Simulation summary

transition-state theory with Eckart tunneling on r²SCAN-D4//ωB97X-D3(BJ) gives the gas-phase addition of HCHO to WO₂Cl₂ to form W(HCOO)(OH)Cl₂ (remark: not checked against measurements; needs a change of spin, so may be far slower; may be far slower at low pressure; a path in another spin may be far faster; strong spin-orbit coupling is left out) a log10 k (k in cm³ molecule⁻¹ s⁻¹, 100 °C, singlet path, high-pressure limit) of -39.7, a log10 k (k in cm³ molecule⁻¹ s⁻¹, 200 °C, singlet path, high-pressure limit) of -34.9, a log10 k (k in cm³ molecule⁻¹ s⁻¹, 300 °C, singlet path, high-pressure limit) of -31.6 and a log10 k (k in cm³ molecule⁻¹ s⁻¹, 400 °C, singlet path, high-pressure limit) of -29.2. transition-state theory with Eckart tunneling on ωB97M-V//ωB97X-D3(BJ) predicts that the gas-phase silylation Ir(acac)(cod) + SiH4 → Ir(SiH3)(cod) + Hacac (Hacac: acetylacetone (enol), acac: acetylacetonate, cod: 1,5-cyclooctadiene) (remark: not checked against measurements; in ωB97M-V at 300 °C it's limited by the products' separation, so only an upper bound) has a log10 of the bimolecular rate constant in cm³/(molecule·s) at 100 °C (high-pressure limit) of -29.4, a log10 of the bimolecular rate constant in cm³/(molecule·s) at 200 °C (high-pressure limit) of -24.4, a log10 of the bimolecular rate constant in cm³/(molecule·s) at 300 °C (high-pressure limit) of -21.2 and a log10 of the bimolecular rate constant in cm³/(molecule·s) at 400 °C (high-pressure limit) of -19.5. transition-state theory with Eckart tunneling on PW6B95-D3(BJ)//ωB97X-D3(BJ) predicts that the ligand-exchange reaction MoF₆ + Al(N(CH₃)₂)3 → Mo(N(CH₃)₂)F₅ + Al(N(CH₃)₂)2F in the gas phase (remark: not checked against measurements; overstated, as the saddle lies below the reactants) has a log10 of the bimolecular rate constant in cm³/(molecule·s) at 100 °C (high-pressure limit) of -10.4, a log10 of the bimolecular rate constant in cm³/(molecule·s) at 200 °C (high-pressure limit) of -11.2, a log10 of the bimolecular rate constant in cm³/(molecule·s) at 300 °C (high-pressure limit) of -11.7 and a log10 of the bimolecular rate constant in cm³/(molecule·s) at 400 °C (high-pressure limit) of -12.1. transition-state theory with Eckart tunneling on ωB97M-V//ωB97X-D3(BJ) gives the gas-phase formation of SiClF₃ and Al(CH₃)₂F from SiF₄ and Al(CH₃)₂Cl via ligand exchange (remark: not checked against measurements) a log10 of the bimolecular rate constant in cm³/(molecule·s) at 100 °C (high-pressure limit) of -17.7, a log10 of the bimolecular rate constant in cm³/(molecule·s) at 200 °C (high-pressure limit) of -17.1, a log10 of the bimolecular rate constant in cm³/(molecule·s) at 300 °C (high-pressure limit) of -16.6 and a log10 of the bimolecular rate constant in cm³/(molecule·s) at 400 °C (high-pressure limit) of -16.3. transition-state theory with Eckart tunneling on r²SCAN-D4//ωB97X-D3(BJ) gives the gas-phase formation of WClF₅ and BCl₂F from WF₆ and BCl₃ via ligand exchange (remark: not checked against measurements) a log10 of the bimolecular rate constant in cm³/(molecule·s) at 100 °C (high-pressure limit) of -24.5, a log10 of the bimolecular rate constant in cm³/(molecule·s) at 200 °C (high-pressure limit) of -22.2, a log10 of the bimolecular rate constant in cm³/(molecule·s) at 300 °C (high-pressure limit) of -20.7 and a log10 of the bimolecular rate constant in cm³/(molecule·s) at 400 °C (high-pressure limit) of -19.7. transition-state theory with Eckart tunneling on CCSD(T)//ωB97X-D3(BJ) predicts that the gas-phase formation of Al(HCOO)(CH₃)₂ and H₂ from AlH(CH₃)₂ and HCOOH by protonolysis (remark: the same calculation in ωB97M-V missed its lab check on rates; in ωB97M-V at 300 °C it's limited by collisions, so only an upper bound; part of the path wasn't followed, so the barrier may be higher; overstated, as the saddle lies below the reactants) has a log10 of the bimolecular rate constant in cm³/(molecule·s) at 100 °C (high-pressure limit) of -9.4, a log10 of the bimolecular rate constant in cm³/(molecule·s) at 200 °C (high-pressure limit) of -9.3, a log10 of the bimolecular rate constant in cm³/(molecule·s) at 300 °C (high-pressure limit) of -9.3 and a log10 of the bimolecular rate constant in cm³/(molecule·s) at 400 °C (high-pressure limit) of -9.2. transition-state theory with Eckart tunneling on ωB97M-V//ωB97X-D3(BJ) gives the homogeneous gas reaction SiH₄ + GeH₂ → GeH₃SiH₃ (bond insertion) (remark: this method missed its lab check on rates; overstated, as the saddle lies below the reactants; may be far slower at low pressure) a log10 of the bimolecular rate constant in cm³/(molecule·s) at 100 °C (high-pressure limit) of -11.5, a log10 of the bimolecular rate constant in cm³/(molecule·s) at 200 °C (high-pressure limit) of -11.6, a log10 of the bimolecular rate constant in cm³/(molecule·s) at 300 °C (high-pressure limit) of -11.7 and a log10 of the bimolecular rate constant in cm³/(molecule·s) at 400 °C (high-pressure limit) of -11.6. transition-state theory with Eckart tunneling on ωB97M-V//ωB97X-D3(BJ) gives the gas-phase reaction MoH2Cp2 + Si(O)(OSiH3)2 → MoH(OSiH(OSiH3)2)Cp2 (second reactant: a molecular model of a silanone, which is an Si=O; surface modeled: silica) (remark: not checked against measurements; overstated, as the saddle lies below the reactants) a log10 of the bimolecular rate constant in cm³/(molecule·s) at 100 °C (high-pressure limit) of -12.2, a log10 of the bimolecular rate constant in cm³/(molecule·s) at 200 °C (high-pressure limit) of -13.1, a log10 of the bimolecular rate constant in cm³/(molecule·s) at 300 °C (high-pressure limit) of -13.6 and a log10 of the bimolecular rate constant in cm³/(molecule·s) at 400 °C (high-pressure limit) of -13.9. transition-state theory with Eckart tunneling on PBE0-D3(BJ)//ωB97X-D3(BJ) predicts that the gas-phase oxidative addition Pt(CH3)2(cod) + H2O → PtH(CH3)2(cod)(OH) (cod: 1,5-cyclooctadiene) (remark: the same calculation in ωB97M-V missed its lab check on rates; may be far slower at low pressure) has a log10 of the bimolecular rate constant in cm³/(molecule·s) at 100 °C (high-pressure limit) of -40.8, a log10 of the bimolecular rate constant in cm³/(molecule·s) at 200 °C (high-pressure limit) of -35.0, a log10 of the bimolecular rate constant in cm³/(molecule·s) at 300 °C (high-pressure limit) of -31.2 and a log10 of the bimolecular rate constant in cm³/(molecule·s) at 400 °C (high-pressure limit) of -28.5. transition-state theory with Eckart tunneling on PBE0-D3(BJ)//ωB97X-D3(BJ) predicts that the TaF₄ + CH₃F abstraction channel of the gas-phase TaF₅ + CH₃ reaction (remark: not checked against measurements; strong spin-orbit coupling is left out) has a log10 of the bimolecular rate constant in cm³/(molecule·s) at 100 °C (high-pressure limit) of -30.7, a log10 of the bimolecular rate constant in cm³/(molecule·s) at 200 °C (high-pressure limit) of -26.8, a log10 of the bimolecular rate constant in cm³/(molecule·s) at 300 °C (high-pressure limit) of -24.3 and a log10 of the bimolecular rate constant in cm³/(molecule·s) at 400 °C (high-pressure limit) of -22.4. transition-state theory with Eckart tunneling on PW6B95-D3(BJ)//ωB97X-D3(BJ) gives IrCl(CO)₃ + SiH₄ → Ir(SiH₃)(CO)₃ + HCl (silylation, gas phase) (remark: not checked against measurements) a log10 of the bimolecular rate constant in cm³/(molecule·s) at 100 °C (high-pressure limit) of -23.6, a log10 of the bimolecular rate constant in cm³/(molecule·s) at 200 °C (high-pressure limit) of -21.3, a log10 of the bimolecular rate constant in cm³/(molecule·s) at 300 °C (high-pressure limit) of -19.9 and a log10 of the bimolecular rate constant in cm³/(molecule·s) at 400 °C (high-pressure limit) of -18.8. transition-state theory with Eckart tunneling on r²SCAN-D4//ωB97X-D3(BJ) gives the gas-phase abstraction Ni(tmeda)Cl2 + H → Ni(CH3N(CH3)CH2CHN(CH3)CH3)Cl2 + H2 (tmeda: tetramethylethylenediamine) (remark: not checked against measurements; spin-contaminated) a log10 of the bimolecular rate constant in cm³/(molecule·s) at 100 °C (high-pressure limit) of -11.6, a log10 of the bimolecular rate constant in cm³/(molecule·s) at 200 °C (high-pressure limit) of -11.3, a log10 of the bimolecular rate constant in cm³/(molecule·s) at 300 °C (high-pressure limit) of -11.0 and a log10 of the bimolecular rate constant in cm³/(molecule·s) at 400 °C (high-pressure limit) of -10.8. transition-state theory with Eckart tunneling on CCSD(T)//ωB97X-D3(BJ) gives the gas-phase insertion MoOCl3 + SiH2 → MoO(SiH2Cl)Cl2 (remark: the same calculation in ωB97M-V missed its lab check on rates; in ωB97M-V at 300 °C it's limited by collisions, so only an upper bound; overstated, as the saddle lies below the reactants; may be far slower at low pressure; its basis overbinds saddles with such heavy atoms, so the barrier is probably too low) a log10 of the bimolecular rate constant in cm³/(molecule·s) at 100 °C (high-pressure limit) of -9.4, a log10 of the bimolecular rate constant in cm³/(molecule·s) at 200 °C (high-pressure limit) of -9.3, a log10 of the bimolecular rate constant in cm³/(molecule·s) at 300 °C (high-pressure limit) of -9.3 and a log10 of the bimolecular rate constant in cm³/(molecule·s) at 400 °C (high-pressure limit) of -9.2. transition-state theory with Eckart tunneling on ωB97M-V//ωB97X-D3(BJ) gives the gas-phase reaction Hf(N(CH3)2)3Cp + C6H5OH → Hf(OC6H5)(N(CH3)2)3 + CpH (second reactant: a molecular model of a phenolic hydroxyl; surface modeled: an oxidised carbon mask, or a resist) (remark: not checked against measurements) a log10 of the bimolecular rate constant in cm³/(molecule·s) at 100 °C (high-pressure limit) of -23.1, a log10 of the bimolecular rate constant in cm³/(molecule·s) at 200 °C (high-pressure limit) of -21.7, a log10 of the bimolecular rate constant in cm³/(molecule·s) at 300 °C (high-pressure limit) of -20.8 and a log10 of the bimolecular rate constant in cm³/(molecule·s) at 400 °C (high-pressure limit) of -20.1. transition-state theory with Eckart tunneling on CCSD(T)//ωB97X-D3(BJ) predicts that the gas-phase formation of SiClF₃ and SiH₂ClF from SiF₄ and SiH₂Cl₂ via ligand exchange (remark: not checked against measurements) has a log10 of the bimolecular rate constant in cm³/(molecule·s) at 100 °C (high-pressure limit) of -38.0, a log10 of the bimolecular rate constant in cm³/(molecule·s) at 200 °C (high-pressure limit) of -33.0, a log10 of the bimolecular rate constant in cm³/(molecule·s) at 300 °C (high-pressure limit) of -29.6 and a log10 of the bimolecular rate constant in cm³/(molecule·s) at 400 °C (high-pressure limit) of -27.2. transition-state theory with Eckart tunneling on ωB97M-V//ωB97X-D3(BJ) predicts that the gas-phase reaction Ru(EtCp)2 + C6H5OH → Ru(OC6H5)(EtCp) + EtCpH (second reactant: a molecular model of a phenolic hydroxyl; surface modeled: an oxidised carbon mask, or a resist; EtCpH: 1-ethylcyclopentadiene) (remark: not checked against measurements) has a log10 of the bimolecular rate constant in cm³/(molecule·s) at 100 °C (high-pressure limit) of -41.6, a log10 of the bimolecular rate constant in cm³/(molecule·s) at 200 °C (high-pressure limit) of -36.1, a log10 of the bimolecular rate constant in cm³/(molecule·s) at 300 °C (high-pressure limit) of -32.5 and a log10 of the bimolecular rate constant in cm³/(molecule·s) at 400 °C (high-pressure limit) of -30.0. transition-state theory with Eckart tunneling on PBE0-D3(BJ)//ωB97X-D3(BJ) predicts that the gas-phase reaction Hf(N(CH3)2)3Cp + cyclo[OSiH2OSiH2] → Hf(OSiH2OSiH2N(CH3)2)(N(CH3)2)2Cp (second reactant: a molecular model of a siloxane ring of two Si; surface modeled: silica) (remark: not checked against measurements; in ωB97M-V at 300 °C it's limited by collisions, so only an upper bound; overstated, as the saddle lies below the reactants) has a log10 of the bimolecular rate constant in cm³/(molecule·s) at 100 °C (high-pressure limit) of -9.6, a log10 of the bimolecular rate constant in cm³/(molecule·s) at 200 °C (high-pressure limit) of -9.5, a log10 of the bimolecular rate constant in cm³/(molecule·s) at 300 °C (high-pressure limit) of -9.5 and a log10 of the bimolecular rate constant in cm³/(molecule·s) at 400 °C (high-pressure limit) of -9.5. transition-state theory with Eckart tunneling on PBE0-D3(BJ)//ωB97X-D3(BJ) gives the gas-phase silylation SiHCl3 + SiHCl3 → SiHCl2SiCl3 + HCl (remark: not checked against measurements) a log10 of the bimolecular rate constant in cm³/(molecule·s) at 100 °C (high-pressure limit) of -49.1, a log10 of the bimolecular rate constant in cm³/(molecule·s) at 200 °C (high-pressure limit) of -41.8, a log10 of the bimolecular rate constant in cm³/(molecule·s) at 300 °C (high-pressure limit) of -37.0 and a log10 of the bimolecular rate constant in cm³/(molecule·s) at 400 °C (high-pressure limit) of -33.6. transition-state theory with Eckart tunneling on PW6B95-D3(BJ)//ωB97X-D3(BJ) gives the gas-phase reaction SiCl3(CH2CH2CH3) + Si(NH2)4 → Si(NH2)3(NHSiCl2(CH2CH2CH3)) + HCl (second reactant: a molecular model of an amino group; surface modeled: silicon nitride) (remark: not checked against measurements) a log10 of the bimolecular rate constant in cm³/(molecule·s) at 100 °C (high-pressure limit) of -19.5, a log10 of the bimolecular rate constant in cm³/(molecule·s) at 200 °C (high-pressure limit) of -18.7, a log10 of the bimolecular rate constant in cm³/(molecule·s) at 300 °C (high-pressure limit) of -18.2 and a log10 of the bimolecular rate constant in cm³/(molecule·s) at 400 °C (high-pressure limit) of -17.9. transition-state theory with Eckart tunneling on r²SCAN-D4//ωB97X-D3(BJ) gives the gas-phase reaction C6H5NH2 + cyclo[OSiH2OSiH2] → C6H5NHSiH2OSiH2OH (second reactant: a molecular model of a siloxane ring of two Si; surface modeled: silica) (remark: not checked against measurements) a log10 of the bimolecular rate constant in cm³/(molecule·s) at 100 °C (high-pressure limit) of -20.8, a log10 of the bimolecular rate constant in cm³/(molecule·s) at 200 °C (high-pressure limit) of -19.6, a log10 of the bimolecular rate constant in cm³/(molecule·s) at 300 °C (high-pressure limit) of -18.9 and a log10 of the bimolecular rate constant in cm³/(molecule·s) at 400 °C (high-pressure limit) of -18.3. transition-state theory with Eckart tunneling on PW6B95-D3(BJ)//ωB97X-D3(BJ) predicts that the vapor-phase oxidative addition (OA) step IrCl(CO)₃ + SiH₄ → IrH(SiH₃)Cl(CO)₃ (remark: the same calculation in ωB97M-V missed its lab check on rates; may be far slower at low pressure) has a log10 of the bimolecular rate constant in cm³/(molecule·s) at 100 °C (high-pressure limit) of -15.8, a log10 of the bimolecular rate constant in cm³/(molecule·s) at 200 °C (high-pressure limit) of -15.2, a log10 of the bimolecular rate constant in cm³/(molecule·s) at 300 °C (high-pressure limit) of -14.8 and a log10 of the bimolecular rate constant in cm³/(molecule·s) at 400 °C (high-pressure limit) of -14.4. transition-state theory with Eckart tunneling on PW6B95-D3(BJ)//ωB97X-D3(BJ) predicts that the gas-phase ligand exchange In(CH3)3 + SiH3N(CH3)2 → In(N(CH3)2)(CH3)2 + SiH3CH3 (remark: not checked against measurements) has a log10 of the bimolecular rate constant in cm³/(molecule·s) at 100 °C (high-pressure limit) of -25.9, a log10 of the bimolecular rate constant in cm³/(molecule·s) at 200 °C (high-pressure limit) of -23.9, a log10 of the bimolecular rate constant in cm³/(molecule·s) at 300 °C (high-pressure limit) of -22.6 and a log10 of the bimolecular rate constant in cm³/(molecule·s) at 400 °C (high-pressure limit) of -21.6. transition-state theory with Eckart tunneling on PW6B95-D3(BJ)//ωB97X-D3(BJ) predicts that the gas-phase oxidative addition Ru(CH2CHCHCH2)(CO)2 + SiH2Cl2 → Ru(CH2CHCHCH2)(SiH2Cl)Cl(CO)2 (remark: the same calculation in ωB97M-V missed its lab check on rates; overstated, as the saddle lies below the reactants; may be far slower at low pressure) has a log10 of the bimolecular rate constant in cm³/(molecule·s) at 100 °C (high-pressure limit) of -14.7, a log10 of the bimolecular rate constant in cm³/(molecule·s) at 200 °C (high-pressure limit) of -15.0, a log10 of the bimolecular rate constant in cm³/(molecule·s) at 300 °C (high-pressure limit) of -15.1 and a log10 of the bimolecular rate constant in cm³/(molecule·s) at 400 °C (high-pressure limit) of -15.2. transition-state theory with Eckart tunneling on PW6B95-D3(BJ)//ωB97X-D3(BJ) gives the gas-phase oxidative addition CuCl + CH3OH → CuH(CH3O)Cl (remark: the same calculation in ωB97M-V missed its lab check on rates; needs a change of spin, so may be far slower; may be far slower at low pressure; the pair may be trapped as a complex; a path in another spin may be far faster) a log10(k∞/cm³ molecule⁻¹ s⁻¹) at 100 °C on the triplet surface of -48.8, a log10(k∞/cm³ molecule⁻¹ s⁻¹) at 200 °C on the triplet surface of -41.2, a log10(k∞/cm³ molecule⁻¹ s⁻¹) at 300 °C on the triplet surface of -36.1 and a log10(k∞/cm³ molecule⁻¹ s⁻¹) at 400 °C on the triplet surface of -32.5. transition-state theory with Eckart tunneling on PW6B95-D3(BJ)//ωB97X-D3(BJ) gives the gas-phase protolysis Si(CH3)3(N(CH3)2) + N2H4 → Si(CH3)3(NHNH2) + HN(CH3)2 (remark: the same calculation in ωB97M-V missed its lab check on rates) a log10 of the bimolecular rate constant in cm³/(molecule·s) at 100 °C (high-pressure limit) of -33.3, a log10 of the bimolecular rate constant in cm³/(molecule·s) at 200 °C (high-pressure limit) of -29.5, a log10 of the bimolecular rate constant in cm³/(molecule·s) at 300 °C (high-pressure limit) of -27.0 and a log10 of the bimolecular rate constant in cm³/(molecule·s) at 400 °C (high-pressure limit) of -25.2. transition-state theory with Eckart tunneling on ωB97M-V//ωB97X-D3(BJ) predicts that the gas-phase reaction HfI4 + cyclo[NHSiH2NHSiH2] → Hf(NHSiH2NHSiH2I)I3 (second reactant: a molecular model of a silazane ring of two Si; surface modeled: silicon nitride) (remark: not checked against measurements; a structure keeps a stray imaginary mode; overstated, as the saddle lies below the reactants) has a log10 of the bimolecular rate constant in cm³/(molecule·s) at 100 °C (high-pressure limit) of -13.3, a log10 of the bimolecular rate constant in cm³/(molecule·s) at 200 °C (high-pressure limit) of -13.6, a log10 of the bimolecular rate constant in cm³/(molecule·s) at 300 °C (high-pressure limit) of -13.9 and a log10 of the bimolecular rate constant in cm³/(molecule·s) at 400 °C (high-pressure limit) of -14.0. transition-state theory with Eckart tunneling on PBE0-D3(BJ)//ωB97X-D3(BJ) (ωB97X-V for some structures) predicts that the gas-phase ligand exchange MoI4 + Si2H6 → MoHI3 + SiH3SiH2I (remark: not checked against measurements) has a log10 of the bimolecular rate constant in cm³/(molecule·s) at 100 °C (high-pressure limit) of -22.6, a log10 of the bimolecular rate constant in cm³/(molecule·s) at 200 °C (high-pressure limit) of -20.8, a log10 of the bimolecular rate constant in cm³/(molecule·s) at 300 °C (high-pressure limit) of -19.6 and a log10 of the bimolecular rate constant in cm³/(molecule·s) at 400 °C (high-pressure limit) of -18.8. transition-state theory with Eckart tunneling on ωB97M-V//ωB97X-D3(BJ) predicts that the gas-phase reaction HfCpCl3 + Si(OSiH3)3 → HfCpCl2 + SiCl(OSiH3)3 (second reactant: a molecular model of an E′ centre, which is a threefold Si with an unpaired electron; surface modeled: silica) (remark: not checked against measurements; overstated, as the saddle lies below the reactants; strong spin-orbit coupling is left out) has a log10 of the bimolecular rate constant in cm³/(molecule·s) at 100 °C (high-pressure limit) of -18.1, a log10 of the bimolecular rate constant in cm³/(molecule·s) at 200 °C (high-pressure limit) of -18.0, a log10 of the bimolecular rate constant in cm³/(molecule·s) at 300 °C (high-pressure limit) of -17.9 and a log10 of the bimolecular rate constant in cm³/(molecule·s) at 400 °C (high-pressure limit) of -17.7. transition-state theory with Eckart tunneling on PBE0-D3(BJ)//ωB97X-D3(BJ) gives the gas-phase formation of Ti(NH₂NH)F₃ and HF from TiF₄ and N₂H₄ by protonolysis (remark: the same calculation in ωB97M-V missed its lab check on rates) a log10 of the bimolecular rate constant in cm³/(molecule·s) at 100 °C (high-pressure limit) of -18.7, a log10 of the bimolecular rate constant in cm³/(molecule·s) at 200 °C (high-pressure limit) of -17.7, a log10 of the bimolecular rate constant in cm³/(molecule·s) at 300 °C (high-pressure limit) of -16.9 and a log10 of the bimolecular rate constant in cm³/(molecule·s) at 400 °C (high-pressure limit) of -16.4. transition-state theory with Eckart tunneling on PBE0-D3(BJ)//ωB97X-D3(BJ) predicts that the gas-phase oxidative addition RhCl3 + H2 → RhH2Cl3 (remark: the same calculation in ωB97M-V missed its lab check on rates; a ground state's spin is unsure; one step's saddle wasn't found in DFT; a far lower saddle may exist; may be far slower at low pressure; another path may be far faster) has a log10 of the bimolecular rate constant in cm³/(molecule·s) at 100 °C (high-pressure limit) of -12.4, a log10 of the bimolecular rate constant in cm³/(molecule·s) at 200 °C (high-pressure limit) of -12.3, a log10 of the bimolecular rate constant in cm³/(molecule·s) at 300 °C (high-pressure limit) of -12.1 and a log10 of the bimolecular rate constant in cm³/(molecule·s) at 400 °C (high-pressure limit) of -12.0. transition-state theory with Eckart tunneling on PBE0-D3(BJ)//ωB97X-D3(BJ) gives the gas-phase reaction SiCl3(CH2CH2CH3) + cyclo[OSiH2OSiH2] → SiCl2(CH2CH2CH3)(OSiH2OSiH2Cl) (second reactant: a molecular model of a siloxane ring of two Si; surface modeled: silica) (remark: not checked against measurements) a log10 of the bimolecular rate constant in cm³/(molecule·s) at 100 °C (high-pressure limit) of -20.1, a log10 of the bimolecular rate constant in cm³/(molecule·s) at 200 °C (high-pressure limit) of -19.2, a log10 of the bimolecular rate constant in cm³/(molecule·s) at 300 °C (high-pressure limit) of -18.5 and a log10 of the bimolecular rate constant in cm³/(molecule·s) at 400 °C (high-pressure limit) of -18.0. transition-state theory with Eckart tunneling on PBE0-D3(BJ)//ωB97X-D3(BJ) predicts that the gas-phase protolysis Rh(C2H4)2Cp + CH3OH → Rh(C2H4)2(CH3O) + CpH (remark: the same calculation in ωB97M-V missed its lab check on rates) has a log10 of the bimolecular rate constant in cm³/(molecule·s) at 100 °C (high-pressure limit) of -32.8, a log10 of the bimolecular rate constant in cm³/(molecule·s) at 200 °C (high-pressure limit) of -29.0, a log10 of the bimolecular rate constant in cm³/(molecule·s) at 300 °C (high-pressure limit) of -26.5 and a log10 of the bimolecular rate constant in cm³/(molecule·s) at 400 °C (high-pressure limit) of -24.8.